Relaxed structures from a DFT study of Ni on B's site in BAs (F-43m)

They can include metastable forms and reference structures, such as a clean host or a free molecule. Learned potentials proposed many of the starting structures, and made any amorphous part.

A periodic cell (As128B127Ni, net moment 3 μB), relaxed in HSE06:
256
Lattice="-9.5425 9.5425 9.5425 9.5425 -9.5425 9.5425 9.5425 9.5425 -9.5425" pbc="T T T"
As 8.254 8.254 -8.254
B 9.539 7.126 -7.126
B 7.126 9.539 -7.126
As 8.347 5.941 -5.941
As 5.941 8.347 -5.941
B 4.769 4.769 -4.77
B 9.542 4.757 -4.757
B 7.154 7.154 -4.765
B 4.757 9.542 -4.757
As 3.576 3.576 -3.576
As 8.349 3.57 -3.571
As 13.116 3.581 -3.581
As 5.961 5.961 -3.574
As 10.734 5.963 -3.577
As 3.57 8.349 -3.571
As 8.349 8.349 -3.577
As 5.963 10.734 -3.577
As 3.581 13.116 -3.581
B 4.772 2.385 -2.385
B 9.543 2.381 -2.381
B 14.308 2.389 -2.389
B 2.385 4.773 -2.385
B 7.158 4.77 -2.384
B 11.926 4.773 -2.385
B 4.77 7.158 -2.384
B 9.542 7.157 -2.385
B 2.381 9.543 -2.381
B 7.157 9.542 -2.385
B 4.773 11.926 -2.385
B 2.389 14.308 -2.389
As 3.581 1.191 -1.192
As 8.35 1.191 -1.191
As 13.119 1.194 -1.194
As 1.191 3.581 -1.192
As 5.966 3.579 -1.192
As 10.735 3.578 -1.192
As 3.579 5.966 -1.192
As 8.35 5.965 -1.192
As 1.191 8.35 -1.191
As 5.964 8.35 -1.192
As 3.578 10.735 -1.192
As 1.194 13.119 -1.194
Ni 0 0 0
B 4.774 0 0
B 9.542 0 0
B 14.311 0 0
B 2.417 2.417 0.003
B 7.158 2.386 0
B 11.927 2.386 -0.001
B 0 4.774 0
B 4.786 4.786 0
B 9.542 4.771 0
B 2.386 7.158 0
B 7.161 7.161 0
B 0 9.543 0
B 4.771 9.543 0
B 2.386 11.927 -0.001
B 0 14.311 0
As 3.581 -1.191 1.191
As 8.35 -1.191 1.191
As 13.119 -1.194 1.193
As 5.966 1.194 1.193
As 10.735 1.191 1.191
As 15.504 1.191 1.191
As -1.191 3.581 1.191
As 3.602 3.602 1.196
As 8.35 3.578 1.192
As 13.119 3.579 1.191
As 1.194 5.966 1.193
As 5.972 5.972 1.193
As 10.735 5.965 1.192
As -1.191 8.35 1.191
As 3.578 8.35 1.192
As 8.352 8.352 1.193
As 1.191 10.735 1.191
As 5.964 10.735 1.192
As -1.194 13.119 1.193
As 3.579 13.119 1.191
As 1.191 15.504 1.191
As 1.288 1.288 1.288
B 4.772 -2.385 2.384
B 9.543 -2.381 2.381
B 14.308 -2.389 2.389
B 2.417 0.003 2.416
B 7.158 0.001 2.385
B 11.927 0 2.385
B 0.003 2.417 2.416
B 4.777 2.389 2.389
B 9.542 2.381 2.381
B 14.312 2.385 2.384
B -2.385 4.773 2.384
B 2.389 4.777 2.389
B 7.159 4.773 2.385
B 11.927 4.77 2.383
B 0 7.158 2.385
B 4.773 7.159 2.385
B 9.543 7.157 2.385
B -2.381 9.543 2.381
B 2.381 9.542 2.381
B 7.157 9.543 2.385
B 0 11.927 2.385
B 4.77 11.927 2.383
B -2.389 14.308 2.389
B 2.385 14.313 2.384
As 3.576 -3.576 3.576
As 8.349 -3.57 3.57
As 13.116 -3.581 3.581
As 1.191 -1.191 3.581
As 5.966 -1.191 3.579
As 10.735 -1.192 3.578
As -1.191 1.191 3.581
As 3.602 1.196 3.602
As 8.35 1.192 3.578
As 13.119 1.191 3.579
As -3.576 3.576 3.576
As 1.196 3.602 3.602
As 5.969 3.581 3.581
As 10.736 3.57 3.57
As -1.191 5.966 3.579
As 3.581 5.969 3.581
As 8.351 5.963 3.577
As -3.57 8.349 3.57
As 1.192 8.35 3.578
As 5.963 8.351 3.577
As -1.192 10.735 3.578
As 3.57 10.736 3.57
As -3.581 13.116 3.581
As 1.191 13.119 3.579
B 4.769 -4.769 4.769
B 9.542 -4.757 4.757
B 2.385 -2.385 4.772
B 7.158 -2.383 4.769
B 11.926 -2.385 4.773
B 0 0 4.774
B 4.786 0 4.786
B 9.542 0 4.771
B -2.385 2.385 4.772
B 2.389 2.389 4.777
B 7.159 2.385 4.773
B 11.927 2.383 4.769
B -4.769 4.769 4.769
B 0 4.786 4.786
B 4.773 4.773 4.773
B 9.543 4.757 4.757
B -2.383 7.158 4.769
B 2.385 7.159 4.773
B 7.158 7.158 4.77
B -4.757 9.542 4.756
B 0 9.543 4.771
B 4.757 9.543 4.757
B -2.385 11.926 4.773
B 2.383 11.927 4.769
As 8.347 -5.941 5.94
As 10.738 5.941 5.94
As -5.941 8.347 5.94
As 5.941 10.738 5.94
As 5.961 -3.574 5.961
As 10.734 -3.577 5.963
As 3.579 -1.191 5.966
As 8.35 -1.192 5.964
As 1.194 1.194 5.965
As 5.972 1.193 5.972
As 10.735 1.192 5.964
As -1.191 3.579 5.966
As 3.581 3.581 5.969
As 8.351 3.577 5.963
As -3.574 5.961 5.961
As 1.193 5.972 5.972
As 5.966 5.966 5.966
As -1.192 8.35 5.964
As 3.577 8.351 5.963
As 8.351 8.351 5.961
As -3.577 10.734 5.963
As 1.192 10.735 5.964
B 9.539 -7.126 7.126
B 9.546 7.126 7.126
B -7.126 9.539 7.126
B 7.126 9.546 7.126
B 7.154 -4.765 7.153
B 4.77 -2.383 7.157
B 9.542 -2.385 7.157
B 2.386 0.001 7.157
B 7.161 0 7.161
B 0 2.386 7.157
B 4.773 2.385 7.159
B 9.543 2.385 7.157
B -2.383 4.77 7.157
B 2.385 4.773 7.159
B 7.158 4.77 7.158
B -4.765 7.154 7.153
B 0 7.161 7.161
B 4.77 7.158 7.158
B -2.385 9.542 7.157
B 2.385 9.543 7.157
As 8.254 -8.254 8.254
As 5.941 -5.941 8.346
As 3.57 -3.57 8.349
As 8.349 -3.577 8.349
As 1.191 -1.191 8.349
As -1.191 1.191 8.349
As -3.57 3.57 8.349
As -5.941 5.941 8.346
As -8.254 8.254 8.254
As -3.577 8.349 8.349
As 5.964 -1.192 8.35
As 3.578 1.192 8.35
As 8.352 1.193 8.351
As 1.192 3.578 8.35
As 5.963 3.577 8.351
As -1.192 5.965 8.35
As 3.577 5.963 8.351
As 8.351 5.962 8.351
As 1.193 8.352 8.351
As 5.962 8.351 8.351
B 7.126 -7.126 9.539
B 4.757 -4.757 9.542
B 2.381 -2.381 9.542
B 7.157 -2.385 9.542
B 0 0 9.542
B 4.771 0 9.542
B -2.381 2.381 9.542
B 2.381 2.381 9.542
B 7.157 2.385 9.543
B -4.757 4.757 9.542
B 0 4.771 9.542
B 4.757 4.757 9.542
B -7.126 7.126 9.539
B 7.126 7.126 9.546
B -2.385 7.157 9.542
B 2.385 7.157 9.543
As 5.963 -3.577 10.734
As 3.578 -1.192 10.734
As 1.191 1.191 10.735
As 5.964 1.192 10.735
As -1.192 3.578 10.734
As 3.57 3.57 10.736
As 5.941 5.941 10.738
As -3.577 5.963 10.734
As 1.192 5.965 10.735
B 4.773 -2.385 11.926
B 2.386 0 11.927
B 0 2.386 11.927
B 4.77 2.383 11.927
B -2.385 4.773 11.926
B 2.383 4.77 11.927
As 3.581 -3.581 13.116
As 1.194 -1.194 13.119
As -1.194 1.194 13.119
As 3.579 1.191 13.119
As -3.581 3.581 13.116
As 1.191 3.579 13.119
B 2.389 -2.389 14.307
B 0 0 14.311
B -2.389 2.389 14.307
B 2.385 2.385 14.312
As 1.191 1.191 15.504

A periodic cell (As128B127Ni, charge -1, net moment 2 μB), relaxed in HSE06:
256
Lattice="-9.5425 9.5425 9.5425 9.5425 -9.5425 9.5425 9.5425 9.5425 -9.5425" pbc="T T T"
Ni 9.541 9.542 -9.396
As 10.725 8.358 -5.988
As 8.358 10.725 -5.988
B 14.309 4.774 -4.775
B 7.15 7.15 -4.767
B 11.919 7.164 -4.785
B 9.541 9.542 -4.78
B 7.164 11.919 -4.785
B 4.774 14.309 -4.775
As 3.575 3.575 -3.575
As 13.117 3.58 -3.581
As 5.96 5.96 -3.574
As 10.732 5.965 -3.584
As 8.348 8.349 -3.584
As 5.965 10.732 -3.584
As 3.58 13.117 -3.581
B 4.775 2.385 -2.384
B 9.541 2.379 -2.379
B 14.309 2.388 -2.388
B 2.384 4.775 -2.384
B 7.159 4.769 -2.384
B 11.924 4.775 -2.389
B 4.769 7.159 -2.384
B 9.541 7.158 -2.39
B 2.378 9.541 -2.379
B 7.157 9.542 -2.39
B 4.774 11.925 -2.389
B 2.388 14.309 -2.388
As 3.582 1.198 -1.191
As 8.349 1.189 -1.189
As 13.12 1.192 -1.193
As 1.198 3.582 -1.191
As 5.968 3.583 -1.191
As 10.734 3.579 -1.194
As 15.49 3.593 -1.191
As 3.583 5.969 -1.191
As 8.352 5.966 -1.194
As 13.113 5.97 -1.194
As 1.189 8.349 -1.189
As 5.966 8.352 -1.194
As 10.732 8.351 -1.195
As 3.578 10.735 -1.194
As 8.351 10.732 -1.195
As 1.192 13.12 -1.193
As 5.97 13.113 -1.194
As 3.593 15.49 -1.191
B 4.773 0.003 -0.001
B 9.541 -0.001 0.002
B 7.158 2.386 0.001
B 11.927 2.386 -0.001
B 16.68 2.403 -0.015
B 2.464 2.465 0.006
B 0.002 4.773 -0.001
B 4.806 4.806 0.003
B 9.543 4.772 -0.001
B 14.301 4.782 -0.003
B 2.386 7.159 0.001
B 7.169 7.169 0
B 11.923 7.16 -0.002
B -0.001 9.542 0.002
B 4.772 9.543 -0.001
B 9.541 9.542 -0.001
B 2.385 11.927 -0.001
B 7.16 11.923 -0.002
B 4.782 14.301 -0.003
B 2.403 16.68 -0.015
As 3.575 -1.187 1.188
As 8.348 -1.193 1.191
As 5.965 1.195 1.194
As 10.735 1.191 1.191
As 15.508 1.186 1.188
As -1.188 3.575 1.188
As 3.63 3.63 1.193
As 8.351 3.579 1.193
As 13.12 3.578 1.191
As 1.195 5.966 1.194
As 5.985 5.985 1.194
As 10.735 5.965 1.193
As -1.193 8.348 1.191
As 3.579 8.351 1.193
As 8.354 8.355 1.194
As 1.191 10.735 1.191
As 5.964 10.735 1.193
As 3.578 13.12 1.191
As 1.185 15.508 1.188
As 1.348 1.348 1.261
B 4.769 -2.381 2.38
B 9.54 -2.383 2.382
B 2.424 0.027 2.408
B 7.157 0 2.385
B 11.926 -0.002 2.385
B 16.658 -0.029 2.408
B 0.027 2.425 2.408
B 4.783 2.395 2.39
B 9.543 2.382 2.382
B 14.314 2.38 2.38
B -2.382 4.769 2.38
B 2.395 4.783 2.39
B 7.163 4.777 2.387
B 11.928 4.769 2.384
B 0 7.157 2.385
B 4.777 7.163 2.387
B 9.544 7.158 2.387
B -2.384 9.54 2.382
B 2.381 9.543 2.382
B 7.157 9.544 2.387
B -0.002 11.926 2.385
B 4.769 11.928 2.384
B 2.379 14.314 2.38
B -0.029 16.659 2.408
As 8.348 -3.573 3.572
As 5.964 -1.192 3.579
As 10.733 -1.193 3.578
As 15.476 -1.198 3.602
As 3.607 1.196 3.602
As 8.35 1.192 3.578
As 13.119 1.19 3.579
As 1.196 3.607 3.602
As 5.972 3.583 3.583
As 10.735 3.571 3.572
As 15.51 3.573 3.572
As -1.192 5.964 3.579
As 3.583 5.972 3.583
As 8.353 5.965 3.581
As 13.121 5.962 3.577
As -3.573 8.348 3.572
As 1.191 8.35 3.578
As 10.735 8.348 3.583
As 5.964 8.353 3.581
As -1.194 10.733 3.578
As 3.571 10.735 3.572
As 8.348 10.735 3.583
As 1.19 13.119 3.579
As 5.961 13.122 3.577
As -1.198 15.476 3.602
As 3.573 15.51 3.572
B 9.537 -4.76 4.761
B 14.309 -4.776 4.774
B 7.155 -2.384 4.769
B 11.922 -2.386 4.774
B 4.789 0.004 4.788
B 9.541 -0.001 4.771
B 14.293 -0.005 4.788
B 2.39 2.391 4.775
B 7.161 2.385 4.774
B 11.927 2.382 4.769
B 0.003 4.79 4.788
B 4.774 4.774 4.774
B 9.545 4.759 4.761
B -2.384 7.156 4.769
B 2.384 7.161 4.774
B 7.16 7.16 4.775
B 11.93 7.153 4.772
B -4.761 9.538 4.761
B -0.001 9.542 4.771
B 4.758 9.546 4.761
B 9.541 9.542 4.776
B -2.387 11.922 4.774
B 2.382 11.928 4.769
B 7.153 11.93 4.772
B -0.006 14.294 4.788
As 8.351 -5.948 5.951
As 5.96 -3.576 5.962
As 10.732 -3.577 5.964
As 3.576 -1.191 5.959
As 8.349 -1.193 5.965
As 13.109 -1.193 5.974
As 1.192 1.192 5.958
As 5.974 1.192 5.974
As 10.734 1.192 5.965
As -1.192 3.576 5.959
As 3.58 3.58 5.968
As 8.351 3.576 5.964
As 10.732 5.946 5.952
As -3.577 5.961 5.962
As 1.191 5.974 5.974
As 5.965 5.965 5.968
As -1.194 8.349 5.965
As -5.948 8.351 5.951
As 3.575 8.351 5.964
As 8.35 8.35 5.972
As -3.578 10.732 5.964
As 1.191 10.734 5.965
As 5.946 10.732 5.952
As -1.193 13.109 5.974
B 9.531 -7.136 7.141
B 9.551 7.134 7.141
B -7.136 9.532 7.141
B 7.134 9.552 7.141
B 7.152 -4.768 7.155
B 4.766 -2.384 7.154
B 9.54 -2.386 7.158
B 2.383 -0.001 7.153
B 7.162 -0.001 7.163
B -0.001 2.383 7.153
B 4.771 2.382 7.159
B 9.543 2.384 7.158
B -2.384 4.766 7.154
B 2.382 4.771 7.159
B 7.156 4.766 7.158
B -4.768 7.153 7.155
B -0.001 7.162 7.163
B 4.765 7.156 7.158
B -2.386 9.54 7.158
B 2.384 9.543 7.158
As 8.348 -3.579 8.349
As 5.962 -1.194 8.349
As 3.574 1.189 8.348
As 1.189 3.574 8.348
As -1.194 5.962 8.349
As -3.579 8.348 8.349
As 8.351 1.191 8.353
As 5.958 3.572 8.352
As 3.572 5.958 8.352
As 8.342 5.959 8.351
As 5.959 8.342 8.351
As 1.191 8.351 8.353
B 7.155 -2.386 9.541
B 4.768 -0.002 9.542
B 2.372 2.372 9.542
B 7.154 2.382 9.544
B 4.735 4.735 9.546
B -0.003 4.769 9.542
B 9.538 4.767 9.541
B 7.076 7.076 9.548
B -2.387 7.155 9.541
B 2.382 7.154 9.544
B 4.767 9.538 9.541
As 5.962 -3.579 10.734
As 3.576 -1.194 10.735
As 1.186 1.186 10.736
As 5.961 1.189 10.735
As -1.194 3.576 10.735
As 3.556 3.556 10.736
As 8.346 3.575 10.736
As 5.911 5.911 10.736
As -3.58 5.963 10.734
As 1.189 5.961 10.735
As 3.575 8.346 10.736
As 8.192 8.192 10.804
B 4.772 -2.387 11.926
B 2.383 -0.003 11.93
B -0.004 2.383 11.93
B 4.764 2.377 11.929
B -2.387 4.772 11.926
B 2.377 4.764 11.929
B 7.145 4.757 11.932
B 4.757 7.145 11.932
As 3.576 1.188 13.123
As 1.188 3.576 13.123
As 5.958 3.568 13.125
As 3.568 5.958 13.125
B 2.381 2.381 14.317
As 1.191 1.191 15.515
As 1.242 -1.244 17.834
As -1.244 1.242 17.834

A periodic cell (As128B127Ni, charge -2, net moment 1 μB), relaxed in HSE06:
256
Lattice="-9.5425 9.5425 9.5425 9.5425 -9.5425 9.5425 9.5425 9.5425 -9.5425" pbc="T T T"
As 8.269 8.269 -8.226
B 9.515 7.115 -7.108
B 7.115 9.515 -7.108
As 10.729 8.35 -5.973
As 8.35 10.729 -5.973
As 8.35 5.931 -5.929
As 5.931 8.35 -5.929
B 4.766 4.766 -4.765
B 7.149 7.149 -4.761
B 9.541 9.541 -4.773
B 9.535 4.746 -4.745
B 4.746 9.535 -4.745
As 3.573 3.573 -3.572
As 8.349 3.563 -3.562
As 13.115 3.583 -3.582
As 5.96 5.96 -3.57
As 10.731 5.963 -3.578
As 3.563 8.349 -3.562
As 8.348 8.348 -3.58
As 5.963 10.731 -3.578
As 3.583 13.115 -3.582
B 4.768 2.379 -2.379
B 9.541 2.376 -2.376
B 14.307 2.394 -2.391
B 2.379 4.768 -2.379
B 7.155 4.766 -2.379
B 11.923 4.776 -2.386
B 4.766 7.155 -2.379
B 9.54 7.157 -2.385
B 2.376 9.541 -2.376
B 7.157 9.54 -2.385
B 4.776 11.923 -2.386
B 2.394 14.307 -2.391
As 8.349 1.188 -1.188
As 13.125 1.194 -1.193
As 5.962 3.577 -1.189
As 10.735 3.578 -1.191
As 3.577 5.962 -1.189
As 8.349 5.964 -1.191
As 1.188 8.349 -1.188
As 5.964 8.349 -1.191
As 3.577 10.735 -1.191
As 1.194 13.125 -1.193
B 9.543 -0.001 -0.001
B 14.319 0.002 0.002
B 2.397 2.398 0.022
B 7.156 2.385 0.003
B 11.93 2.385 -0.001
B 4.782 4.782 0.007
B 9.542 4.771 0.001
B 2.384 7.156 0.003
B 7.161 7.161 0.003
B -0.001 9.543 -0.001
B 4.771 9.542 0.001
B 2.385 11.93 -0.001
B 0.002 14.319 0.002
As 8.349 -1.188 1.189
As 13.125 -1.193 1.194
As 1.218 1.218 1.218
As 5.96 1.193 1.193
As 10.737 1.19 1.19
As 15.522 1.189 1.189
As 3.59 3.59 1.188
As 8.349 3.578 1.194
As 13.122 3.579 1.19
As 1.193 5.96 1.193
As 5.971 5.971 1.194
As 10.735 5.965 1.194
As -1.189 8.349 1.189
As 3.578 8.349 1.194
As 8.351 8.351 1.195
As 1.189 10.737 1.19
As 5.965 10.735 1.194
As -1.193 13.125 1.194
As 3.579 13.122 1.19
As 1.189 15.522 1.189
B 4.768 -2.379 2.379
B 9.541 -2.376 2.377
B 14.307 -2.391 2.395
B 2.397 0.021 2.398
B 7.156 0.003 2.385
B 11.93 -0.001 2.385
B 0.021 2.398 2.398
B 4.772 2.389 2.389
B 9.544 2.379 2.379
B 14.319 2.378 2.379
B -2.38 4.768 2.379
B 2.389 4.772 2.389
B 7.16 4.775 2.389
B 11.93 4.767 2.382
B 0.003 7.156 2.385
B 4.775 7.16 2.389
B 9.544 7.158 2.388
B -2.376 9.541 2.377
B 2.379 9.544 2.379
B 7.158 9.544 2.388
B -0.001 11.93 2.385
B 4.767 11.93 2.382
B -2.391 14.307 2.395
B 2.378 14.319 2.379
As 3.573 -3.573 3.573
As 8.349 -3.563 3.563
As 13.115 -3.582 3.583
As 5.962 -1.189 3.577
As 10.735 -1.191 3.578
As 3.59 1.188 3.59
As 8.349 1.194 3.578
As 13.122 1.19 3.579
As -3.573 3.573 3.573
As 1.188 3.59 3.59
As 5.966 3.581 3.581
As 10.736 3.568 3.568
As -1.189 5.962 3.577
As 3.581 5.966 3.581
As 8.352 5.965 3.583
As -3.563 8.349 3.563
As 1.194 8.349 3.578
As 5.965 8.352 3.583
As -1.192 10.735 3.578
As 3.568 10.736 3.568
As -3.582 13.115 3.583
As 1.19 13.122 3.579
B 9.535 -4.745 4.746
B -4.746 9.535 4.746
B 4.766 -4.766 4.766
B 2.379 -2.379 4.769
B 7.155 -2.379 4.766
B 11.923 -2.386 4.776
B 4.782 0.007 4.782
B 9.542 0.001 4.772
B -2.379 2.379 4.769
B 2.389 2.389 4.772
B 7.16 2.389 4.775
B 11.93 2.381 4.768
B -4.766 4.766 4.766
B 0.007 4.782 4.782
B 4.777 4.777 4.777
B 9.55 4.754 4.754
B -2.379 7.155 4.766
B 2.388 7.16 4.775
B 7.167 7.167 4.782
B 0.001 9.542 4.772
B 4.754 9.55 4.754
B -2.386 11.923 4.776
B 2.381 11.93 4.768
As 8.35 -5.929 5.931
As 10.737 5.942 5.942
As -5.929 8.35 5.931
As 5.942 10.737 5.942
As 5.96 -3.571 5.96
As 10.731 -3.579 5.963
As 3.577 -1.189 5.962
As 8.349 -1.192 5.964
As 1.193 1.193 5.96
As 5.971 1.194 5.971
As 10.735 1.194 5.966
As -1.189 3.577 5.962
As 3.581 3.581 5.966
As 8.352 3.583 5.966
As -3.571 5.96 5.96
As 1.194 5.971 5.971
As 5.971 5.971 5.972
As -1.192 8.349 5.964
As 3.582 8.352 5.966
As 8.36 8.36 5.984
As -3.579 10.731 5.963
As 1.193 10.735 5.966
B 9.515 -7.108 7.115
B 7.149 -4.762 7.149
B -4.762 7.149 7.149
B 9.58 7.134 7.134
B -7.108 9.515 7.115
B 7.134 9.58 7.134
B 4.766 -2.379 7.155
B 9.54 -2.385 7.158
B 2.384 0.003 7.156
B 7.161 0.003 7.161
B 0.003 2.385 7.156
B 4.775 2.389 7.16
B 9.544 2.388 7.158
B -2.379 4.766 7.155
B 2.388 4.775 7.16
B 7.167 4.781 7.168
B 0.002 7.161 7.161
B 4.781 7.167 7.168
B -2.386 9.54 7.158
B 2.388 9.544 7.158
As 8.269 -8.226 8.27
As 3.563 -3.563 8.35
As 8.348 -3.58 8.348
As 1.188 -1.188 8.349
As 5.964 -1.191 8.35
As -1.189 1.188 8.349
As 3.578 1.194 8.35
As -3.563 3.563 8.35
As 1.194 3.578 8.35
As -1.192 5.964 8.35
As -8.226 8.269 8.27
As -3.58 8.348 8.348
As 10.729 -5.973 8.351
As 5.931 -5.929 8.351
As 8.351 1.195 8.352
As 5.965 3.583 8.353
As -5.929 5.931 8.351
As 3.582 5.965 8.353
As 8.36 5.984 8.36
As 1.195 8.351 8.352
As 5.983 8.36 8.36
As -5.974 10.729 8.351
B 7.115 -7.108 9.516
B 9.541 -4.773 9.542
B 4.746 -4.745 9.535
B 2.376 -2.376 9.542
B 7.157 -2.385 9.54
B -0.001 -0.001 9.543
B 4.771 0.001 9.543
B -2.376 2.376 9.542
B 2.379 2.379 9.544
B 7.158 2.388 9.544
B -4.746 4.746 9.535
B 0.001 4.771 9.543
B -7.108 7.115 9.516
B -2.386 7.157 9.54
B 2.388 7.158 9.544
B -4.774 9.541 9.542
Ni 9.47 9.47 9.471
B 4.754 4.754 9.551
B 7.134 7.134 9.58
As 8.35 -5.973 10.73
As 5.963 -3.579 10.732
As 3.577 -1.191 10.736
As 1.189 1.19 10.737
As 5.965 1.194 10.735
As -1.192 3.578 10.736
As 3.568 3.568 10.736
As 5.942 5.942 10.737
As -3.579 5.963 10.732
As 1.193 5.965 10.735
As -5.974 8.35 10.73
B 4.776 -2.386 11.923
B 2.385 -0.001 11.93
B -0.001 2.385 11.93
B 4.767 2.381 11.93
B -2.386 4.776 11.923
B 2.381 4.767 11.93
As 3.583 -3.582 13.115
As 1.194 -1.193 13.126
As -1.193 1.194 13.126
As 3.579 1.19 13.123
As -3.582 3.583 13.115
As 1.19 3.579 13.123
B 2.394 -2.391 14.307
B 0.002 0.002 14.319
B -2.391 2.394 14.307
B 2.378 2.378 14.32
As 1.189 1.189 15.523
